First-principles data

compound & case & theory & remark & result \\
\hline
amorphous In-Ga-Zn oxide (In:Ga:Zn = 1:4:1) & In atom (bonded to 6 O; 3.24 Å from the defect) at interstitial H (charge -1; as H on metal; nearest metals Ga at 1.6 Å, Ga at 1.8 Å, Zn at 2.8 Å, Ga at 3.1 Å and In at 3.2 Å) & r2SCAN & not checked against measurements; a learned potential made the glass; usually not the lowest form at this charge; without the cell's charged background, about 0.2 eV higher per unit of positive charge; with the core hole its sign may differ & initial-state In 1s binding-energy shift (relative to its element's mean in the defect-free film) 0.22 eV; initial-state In 1s binding-energy shift (relative to the same atom without the defect) -0.21 eV \\
WSSe bilayer undergoing AbA BcB → AbA CaC interlayer sliding, layers S-W-Se (lower) and Se-W-S (upper) counted from the bottom & biaxial strain ε = -4%, site order: bottom to top, uppercase = anion & LDA & not checked against measurements & energy of a shear domain wall (Frenkel-Kontorova model) 1.072 eV/nm; energy of a tensile domain wall (Frenkel-Kontorova model) 1.671 eV/nm; width of a tensile domain wall (Frenkel-Kontorova model) 7.83 nm \\
one O atom interacting with a free-standing 1H-MoS₂ monolayer containing one V_S on its top face & - & r2SCAN+rVV10 & r2SCAN+rVV10 missed the one such barrier measured; bonds of the sheet break open; the guest pulls one of the sheet's atoms from its place; assumes that the spin changes freely & barrier to pass through the sheet from where it lands (from above) 6.38 eV; barrier to pass through the sheet from where it lands (from below) 2.77 eV \\
manganese cluster (n = 4) on a bare NiAl(110) substrate & adsorption only, no surface reaction & r2SCAN+rVV10 & this method missed its lab check & energy of the heaped or upright form less the flat-lying form 1.03 eV \\
HCl attack on the Hf-O bond of the cluster Hf(OH)₃-OTi(OH)₃ representing doped or mixed HfO₂, aqueous phase & microsolvated by 3 additional H2O, c(preassociated etchant) = 1 mol/L, entering ligand first adds to the metal center & LC-ωPBE-D3(BJ)/SMD//B3LYP-D4 & this method missed its lab check; the change with temperature is unreliable; the metal has fewer neighbors than in many solids, so may react far more easily than its film; the metal may hold too few waters; ωB97M-V's barriers on metals are below measured ones; forms with a further bridge, which can be much lower, were left out & log10 of the Eyring rate per bond in s⁻¹ (80 °C, 1 mol/L of preassociated etchant) 2.5 \\
amorphous InGaO_x (In/Ga = 1/2) & Ga atom (neighbours O at 1.81, 1.82 and 1.90 Å; H at 1.62 Å; nearest metal Ga at 3.15 Å; 1.62 Å from the defect) at an O vacancy holding one H (charge +1; as H on metal; the missing O was bonded to 2 In and 1 Ga; nearest metals Ga at 1.7 Å, In at 2.1 Å, In at 2.3 Å, Ga at 3.4 Å and Ga at 3.5 Å) & r2SCAN ΔSCF & not checked against measurements; a learned potential made the glass; without the cell's charged background, about 0.2 eV higher per unit of positive charge & core-level Ga 2p binding-energy shift (relative to its element's mean in the defect-free film) 0.27 eV \\
pristine Si(100) in the p(2×2) asymmetric-dimer structure & one impact of a neutral 50 eV Kr atom, normal incidence, aimed 0.1 Å from the topmost Si atom, impact parameters 0.10 Å to top-layer Si and 1.82 Å to Si lying 1.4 Å below the top, slab temperature 0 K & r2SCAN molecular dynamics & the slab is thin for this impact; one trajectory, not a mean & kinetic energy of the atoms that stay (at the run's end, after 539 fs) 8.55 eV; gain in potential energy (at the run's end, after 539 fs) 19.48 eV; energy carried off by the damping that stands for the surrounding solid (at the run's end, after 539 fs) 21.66 eV \\
ligand redistribution SiH₂I₂(g) + Al(C₂H₅)₃(g) → SiH₂ICH₂CH₃(g) + Al(C₂H₅)₂I(g) & - & PBE0-D3(BJ)//ωB97X-D3(BJ) & not checked against measurements & activation enthalpy at 298 K (from separated reactants, singlet path) 35.2 kJ/mol \\
clean Si(001)-2×1, strained by +3.0% in its plane & reaction Bi (second layer) + Si (top layer) → Bi (top layer) + Si (second layer) (direct exchange between the top two layers; the two bonded atoms swap places directly, with no adatom or vacancy to help), 2.51 nm² cell & rev-vdW-DF2//r2SCAN+rVV10 & not checked against measurements; a bare dimer is flat rather than buckled in some state; its electronic state is in doubt; on this stretched face a flat dimer may be lower & activation barrier (from an intermediate) 0.59 eV; reverse barrier 1.62 eV \\
amorphous indium gallium zinc oxide with an atomic ratio of In:Ga:Zn = 3:2:1 & O atom (bonded to 3 In at 2.01 to 2.11 Å), melt-quench model no. 4, without defects & r2SCAN & such values missed their lab check; a learned potential made the glass & quadrupole coupling C_Q of ¹⁷O 4.44 MHz; field-gradient asymmetry η 0.58 \\
hydrolytic cleavage of the Si-C bond in aqueous SiF₃-CH₃ (a cluster representing a low-k OSG dielectric) & pure water, 6 explicit water molecules added, via the associative pathway & ωB97M-V/SMD//B3LYP-D4 & this method missed its lab check & gas-phase electronic part of the Gibbs energy barrier at 25 °C 107.0 kJ/mol; continuum solvation part of the Gibbs energy barrier at 25 °C -12.5 kJ/mol; zero-point part of the Gibbs energy barrier at 25 °C -0.4 kJ/mol; thermal enthalpy part of the Gibbs energy barrier at 25 °C -3.6 kJ/mol; entropic (-TΔS) part of the Gibbs energy barrier at 25 °C 54.8 kJ/mol \\
third transition state for cleavage of the Si–Ge bond in the SiGe cluster model SiH(GeH₃)(SiH₃)-GeH₃ by OH⁻ in aqueous solution & 3 further explicit waters, etchant at 1 mol/L, associative path; at this point: H transfer & B3LYP-D4/C-PCM & - & Si-Ge distance (bond to the leaving group) 4.074 Å; magnitude of the imaginary frequency 1353 cm-1 \\